DFT results

B3P2N (Cmcm) / rev-vdW-DF2 / a 8.959 Å / b-axis lattice constant 5.163 Å / c-axis length 6.872 Å / calculated density 2.265 g/cm³ / mean nearest-neighbour (NN) spacing 1.594 Å / average spacing between neighboring layers 3.436 Å
beta-GeTe / DFT-PBEsol / a 5.905 Å / calculated density 6.461 g/cm³ / mean nearest-neighbour (NN) spacing 2.952 Å / minimum atomic pair distance r$_{min}$ 2.952 Å; vs lab value: a = 6.009 Å (NaCl type, high-temperature cubic phase, above about 720 K), density = 5.97 g/cm³ (NaCl type, solid at the melting point)